Simulation summary

SnPbS2 (P4/mmm, #123), Bi at the Pb position, 1/8 substitution by DFT (r2SCAN) → lattice parameter a 4.169 Å, unit-cell parameter c 5.895 Å, ⟨dNN⟩ (dopant site, 6-fold coordination) 2.879 Å, relative change in mean atomic volume -0.299 %
Zr2As3P (Pm, #6), neutral As monovacancy (site 4 of 6), 24 atoms per supercell, pure elements as reference by PET-OMat-S (machine-learned potential) → defect formation energy 2.11 eV
rock-salt ZrC (Fm-3m), (001) surface, 11.7 Å film by DFT-PBE (remark: doubtful: it includes the strain energy of another functional's geometry) → surface energy γ 1.58 J/m²; vs experiment: ZrC (Fm-3m): mean surface energy 0.9 J/m²
wurtzite BeSe (P63mc) by PET-MAD-S 1.6+D3(BJ) (machine-learned potential) → mean atomic volume 17.0 A^3/atom
PdSeS (P21/c, #14), (010) surface plane, d_slab = 8.5 Å by vdW-DF2 → VBM depth below vacuum 5.04 eV
SnGeSi4 (P-1, #2) by DFT-PBEsol → mean atomic volume 22.5 A^3/atom
CdGeI6 (P312, #149), 2D sheet, number of layers: 1 by r²SCAN+D3(BJ) → VBM depth below vacuum 6.35 eV
MgSnPbBr6 (P312, #149) by DFT-PBE → CBM effective mass 0.35 m_0
Ga3P2As (I-4m2, #119), (100) surface plane, d_slab = 7.8 Å by HSE06@PBE → E_vac − E_CBM 3.82 eV
HfTi2SnO8 (Imm2, #44) by DFT-PBE → E_form -2.73 eV/atom
AlBNSb (R3m, #160), neutral B monovacancy, 28 atoms per supercell, pure elements as reference by SevenNet-l3i5 (machine-learned potential) → defect formation energy -0.46 eV
Fe2GeSi (P21, #4) by DFT-PBE → lattice parameter a 4.566 Å, b 4.565 Å, unit-cell parameter c 4.575 Å, calculated density 7.399 g/cm³, mean NN distance 2.325 Å, β angle of the conventional unit cell 90.71 degrees
ZrTiS2Se2 (Pm, #6), Cl at the S position (next to 1 Ti and 2 Zr), 1/8 substitution by DFT (LDA) (remark: doubtful: it includes the strain energy of another functional's geometry) → substitutional energy -0.68 eV
ZrGaH3 (C2/c, #15), N at the H position (next to 2 Ga, 2 H and 1 Zr), 1/18 substitution by PET-MAD-S 1.6 (machine-learned potential) → substitutional energy 0.36 eV
ReSSe (P-3m1, #164), 2D sheet, number of layers: 1 by DFT (LDA) → average DOS within approximately ±0.2 eV of the Fermi level 0.543 states/eV per atom
MgZn2O3 (C2) by rigid-ion Morse (force field) → mean atomic volume 11.8 A^3/atom